DFT results

Q: What does r2SCAN with spin–orbit coupling give for C14H13N5O2S (P-1, triclinic)?
A: The band gap Eg including spin-orbit coupling (r2SCAN) is 1.56 eV.

Q: What does r2SCAN+U give for BaCaNiF6 (P-31c, trigonal)?
A: The modulus of rigidity (G) is 20.2 GPa, the Young's modulus is 54.6 GPa, the ν is 0.35, the calculated density is 3.84 g/cm³, the inverse volume compressibility is 59.5 GPa and the universal elastic anisotropy (AU) is 1.5.

Q: What does r2SCAN+rVV10 give for CsLiB2Br8 (R-3, rhombohedral)?
A: The mn* parallel to the (001) plane is 1.1 mₑ and the electron effective mass along c is 26 mₑ.

Q: What does DFT-r2SCAN give for Ce2Ir5B2 (R-3m, rhombohedral)?
A: The shortest Ir–B bond length is 2.14 Å, the distance between nearest iridium atoms is 2.70 Å and the shortest Ce–Ir bond length is 3.10 Å.